Computed values

SCAN gives InAl5As4Bi2 [P3m1] (on the lattice of InAl5As4Sb2) a calculated E<sub>g</sub> of 0.00 eV.

HSE gives TaNbCo2Al4 [P-4m2] a calculated E<sub>g</sub> of 0.00 eV.

r²SCAN gives CSe2 [P42/mnm] (at 0.5 GPa) a calculated E<sub>g</sub> of 2.26 eV.

r²SCAN gives Hf2Pt3Cu3 [Pmmm] (at 1.5 GPa) a calculated E<sub>g</sub> of 0.00 eV.

GGA-PBEsol predicts that Pt<sub>6</sub>TiNb [P4/mmm, #123] (at the lattice parameters of NbCrPt<sub>6</sub>) has a calculated E<sub>g</sub> of 0.00 eV.

r²SCAN0 predicts that double perovskite strontium aluminum tantalate [Fm-3m, #225] (+0.5% biaxial strain parallel to (110)) has a calculated E<sub>g</sub> of 6.19 eV.

HSE12 gives chromium selenide bromide [C2/m, #12] (spin-parallel state) a calculated E<sub>g</sub> of 1.98 eV.

HSE predicts that ScIn2Al2As5 [R3m] has a calculated E<sub>g</sub> of 1.13 eV.

DFT-LDA gives ordered MgS0.2Se0.2Te0.6 [#160] a calculated E<sub>g</sub> of 1.61 eV.

r²SCAN+SOC predicts that Sr2PtIn3Ga4 [P-4m2] has a calculated E<sub>g</sub> of 0.00 eV.

HSEsol gives Li2MgY3S6 [C2/m] a calculated E<sub>g</sub> of 0.00 eV.

HSE06+D3 predicts that Ga<sub>2</sub>TeS [R3m, #160] (-3% uniaxial deformation along [1-100]) has a calculated E<sub>g</sub> of 1.24 eV.

HSE gives PdMnSeS<sub>3</sub> [Cm, #8] (+0.8% uniaxial deformation along [010]) a calculated E<sub>g</sub> of 0.00 eV.

HSE predicts that Cd2SeTe [P3m1] (+4.5% shear strain between [0001] and [11-20]) has a calculated E<sub>g</sub> of 1.02 eV.

LDA+U gives TaHfO<sub>4</sub> [P-42<sub>1</sub>m, #113] a calculated E<sub>g</sub> of 0.00 eV.

HSE gives MoSi2-type Ti2Pd [I4/mmm] a calculated E<sub>g</sub> of 0.00 eV.